DFT results

[DFT (r2SCAN)] MnRh2In in Fm-3m (remark: not the ground state): density of states within about 0.4 eV of the Fermi energy = 0.540 states/eV per atom, spin polarization around the Fermi energy = 36.62 %, largest local spin magnetic moment μ_spin = 4.067 μ_B
[hybrid DFT (HSE06)] Hf2Ga2Al in Fdd2, neutral Al on the Hf site, supercell size: 30 atoms: density of states within about 0.4 eV of the Fermi energy = 0.361 states/eV per atom
[TM] CuAuSn in I4/mmm, Li atom occupying an Au lattice site, site fraction 1/10: density of states within about 0.4 eV of the Fermi energy = 0.314 states/eV per atom
[SG4] Ta5Mo4 in P-3m1: density of states within about 0.4 eV of the Fermi energy = 0.819 states/eV per atom
[hybrid DFT (HSE06)] Ni3In2Se2 shandite, Pt atom occupying a Ni lattice site, site fraction 1/12: density of states within about 0.4 eV of the Fermi energy = 0.313 states/eV per atom
[DFT (PBEsol)] Sr2PtAuN in P4/mmm: density of states within about 0.4 eV of the Fermi energy = 0.427 states/eV per atom
[DFT (r2SCAN)] LaBCO in P4mm, Br atom occupying an O lattice site (site 3 of 4), site fraction 1/28: density of states within about 0.4 eV of the Fermi energy = 0.341 states/eV per atom
[DFT (PBEsol)] Pt2NiCu3 in C2/m, Pd atom occupying a Pt lattice site, site fraction 1/12: density of states within about 0.4 eV of the Fermi energy = 0.719 states/eV per atom
[hybrid DFT (HSE06)] Nb2Ni2GeSi in P4mm: density of states within about 0.4 eV of the Fermi energy = 0.557 states/eV per atom
[HSE12s] Y10In3Te3 in P-62m, neutral In-on-Te antisite, 32-atom cell: density of states within about 0.4 eV of the Fermi energy = 0.597 states/eV per atom
[DFT-LDA] ScZr4Se8 in R-3m, neutral interstitial C atom, supercell size: 26 atoms: density of states within about 0.4 eV of the Fermi energy = 0.322 states/eV per atom
[hybrid DFT (HSE06)] La2NiCuSi4 in C2, Pb atom occupying a Si lattice site (site 4 of 4), site fraction 1/16: density of states within about 0.4 eV of the Fermi energy = 0.252 states/eV per atom